Calculated properties

Os(0001) on LiCl(110) (rock salt structure); r2SCAN+rVV10; equilibrium interface separation deq: 2.60 Å
I4/mmm Ba2SnO4(001) on 6H SiC(10-10); r2SCAN+rVV10 with HSE06 band edges; valence band offset (Ba2SnO4 relative to SiC): -2.06 eV; conduction band offset (Ba2SnO4 relative to SiC): -0.550 eV
film of NiTe2(0001) (P-3m1) on TmTl(111) (Pm-3m); r2SCAN+rVV10; work of separation: 1.94 J/m^2; shortest film–substrate distance: 2.90 Å; contact potential difference Φ(NiTe2) − Φ(TmTl): 1.64 eV
cubic Ca3AsBr3 in Pm-3m, no. 221; DFT-r2SCAN; shear modulus: 26 GPa; Young's modulus (Y): 63 GPa
film of NbPd3(001) (I4/mmm) on SrNb4O6(001) (P4/mmm); r2SCAN+rVV10; work of separation: 1.76 J/m^2; shortest film–substrate distance: 2.13 Å; contact potential difference Φ(NbPd3) − Φ(SrNb4O6): 3.16 eV
Si(110) (Fd-3m) covered by SiGe(110) (F-43m); r2SCAN+rVV10 with HSE06 band edges; valence band offset (SiGe relative to Si): 0.489 eV; conduction band offset (SiGe relative to Si): 0.381 eV [measured: the interface of Si with Si0.5Ge0.5: valence band offset 360 meV (Si0.5Ge0.5's edge is the higher, film, strained, on unstrained Si (y = 0), error 60 meV, in situ x-ray photoemission), conduction band offset 60 meV (in size, film, 298 K, superlattice layers thicker than critical thickness, approximate, I-V transport)]
AcH2(110) (Fm-3m)/Ba2BiSbO6(11-20) (R-3) interface; r2SCAN+rVV10 with HSE06 band edges (remark: this method failed a lab check: a barrier's change between two metals on one substrate); barrier height ΦBn: -0.104 eV; barrier height ΦBp: 2.81 eV
Bi on In2AsP(001); DFT-r2SCAN; interfacial energy σ: 0.521 J/m^2
film of Co(100) (Fm-3m) on SrZrN2(10-14) (R-3m); r2SCAN+rVV10; shortest film–substrate distance: 1.98 Å; interface dipole Δ: 2.24 eV
Pm-3m TiTc(100) on Fm-3m Cu(100), fit 4; r2SCAN+rVV10; work of separation: 3.67 J/m^2; shortest film–substrate distance: 2.43 Å; contact potential difference Φ(TiTc) − Φ(Cu): -0.463 eV
film of CuAl2(110) (I4/mcm) on PdCoO2(01-15) (R-3m); r2SCAN+rVV10; work of separation: 3.84 J/m^2; shortest film–substrate distance: 1.76 Å; contact potential difference Φ(CuAl2) − Φ(PdCoO2): 0.186 eV
P-6m2 WC(10-10) on P-4m2 Si3Ge(210) [diamond structure (310)]; r2SCAN+rVV10 (remark: this method failed a lab check: work of separation); work of separation: 2.74 J/m^2
WSi2(001) (I4/mmm)/Ca3AsN(001) (Pnma) interface, lattice match 4; r2SCAN+rVV10 with HSE06 band edges (remark: this method failed a lab check: a barrier's change between two metals on one substrate); barrier height ΦBn: 1.16 eV; barrier height ΦBp: 0.472 eV
film of CdP2(110) (Pna21) on LaCuOSe(101) (P4/nmm); r2SCAN+rVV10; work of separation: 0.701 J/m^2; shortest film–substrate distance: 2.24 Å; interface dipole Δ: 0.214 eV
film of NbB(010) (Cmcm) on MgF2(100) (P42/mnm); r2SCAN+rVV10; shortest film–substrate distance: 2.26 Å; interface dipole Δ: -0.163 eV
film of HfRu(110) (Pm-3m) on Ba2ZnAs2(010) (Ibam); r2SCAN+rVV10; shortest film–substrate distance: 2.64 Å; interface dipole Δ: 2.58 eV
film of PrH2(110) (Fm-3m) on HfS2(0001) (P-3m1); r2SCAN+rVV10 (remark: this method failed a lab check: work of separation); work of separation: 1.17 J/m^2
film of AlGaN2(010) (Pmc21) [wurtzite (10-10)] on As2Te3(100) (C2/m); r2SCAN+rVV10; work of separation: 0.353 J/m^2; shortest film–substrate distance: 2.70 Å; interface dipole Δ: 0.510 eV
Sr3P4(100) (Fdd2) covered by Ba2ZrO4(001) (I4/mmm); r2SCAN+rVV10 with HSE06 band edges; valence band offset (Ba2ZrO4 relative to Sr3P4): -2.47 eV; conduction band offset (Ba2ZrO4 relative to Sr3P4): 0.644 eV
BaTiO3(110) (P4mm) covered by AgInS2(101) (I-42d), lattice match 2; r2SCAN+rVV10 with HSE06 band edges; valence band offset (AgInS2 relative to BaTiO3): 2.06 eV; conduction band offset (AgInS2 relative to BaTiO3): 0.226 eV
BaZrxTi1−xO3 (x = 0.5)/Ba0.5Ca0.5Hf0.5Ti0.5O3 heterojunction, pseudomorphic on Ba0.5Ca0.5Hf0.5Ti0.5O3(001); a dielectric-dependent hybrid + SOC; valence band offset (BaZr0.5Ti0.5O3 relative to Ba0.5Ca0.5Hf0.5Ti0.5O3): 0.147 eV; theoretical band gap of BaZr0.5Ti0.5O3: 4.12 eV; theoretical band gap of Ba0.5Ca0.5Hf0.5Ti0.5O3: 4.56 eV
MoTeS on HfS2; r2SCAN+rVV10; E_bind: 15.6 meV Å⁻²; interface spacing: 3.33 Å; interface dipole Δ: 0.00631 eV
Nb0.8Sc0.2O2.3 on a 4H-SiC substrate; dielectric-dependent PBE0 (remark: a learned potential made the glass); theoretical dielectric film band gap (Eg): 5.28 eV
Cmce Ga(111) on Fm-3m GeTe(110); r2SCAN+rVV10 (remark: this method failed a lab check: work of separation); work of separation: 0.963 J/m^2